Simulation summary

| Crystal | Case | Method | Remark | Initial-state Ga 1s binding energy relative to the average for gallium in the defect-free film [eV] | Initial-state chemical shift of the Ga 1s XPS binding energy from the same atom's defect-free value [eV] |
|---|---|---|---|---|---|
| amorphous InGaZnO4 of low density (5.53 g/cm³) | Ga atom (bonded to 4 O; 3.70 Å from the defect) at interstitial H (charge -1; as H on metal; nearest metals Ga at 1.5 Å, Ga at 2.5 Å, Ga at 2.6 Å, Zn at 3.2 Å and Ga at 3.4 Å) | r²SCAN | not checked against measurements; a learned potential made the glass; usually not the lowest form at this charge; includes a lasting rearrangement of the glass; without the cell's charged background, about 0.2 eV higher per unit of positive charge; with the core hole its sign may differ | -0.36 | -0.58 |